orthorhombic Sc2SiSe [Cmcm, #63] | hybrid DFT (HSE06) | formation energy per atom: -1.34 eV/atom
orthorhombic CrCl2F [Immm, #71] | r2SCAN+U+rVV10 | energy barrier for interlayer sliding: 4.53 meV Å⁻² | energy barrier for interlayer sliding at the more resistant gap if two exist: 4.53 meV Å⁻²